molybdenum diffusion along the (11-21)[1-100] symmetric tilt grain boundary in hexagonal close-packed ruthenium was studied in r2SCAN (remark: this method missed its lab check), where its activation enthalpy of diffusion in the [1-100] direction, including any defect formation enthalpy equals 3.25 eV, its activation enthalpy of diffusion in the [11-2-6] direction, including any defect formation enthalpy equals 3.25 eV, its activation energy in the easiest direction minus the bulk value equals -2.01 eV and its Q_gb,min − Q_bulk + E_seg equals -2.19 eV.

grain-boundary diffusion of C in the Σ9 (114)[1-10] symmetric tilt boundary of bcc Mo was studied in PBEsol (remark: the same calculation in r2SCAN missed its lab check), where its activation enthalpy of diffusion in the [1-10] direction, including any defect formation enthalpy equals 1.77 eV, its activation enthalpy of diffusion in the [22-1] direction, including any defect formation enthalpy equals 3.57 eV, its activation energy in the easiest direction minus the bulk value equals 0.44 eV and its Q_gb,min − Q_bulk + E_seg equals -2.33 eV.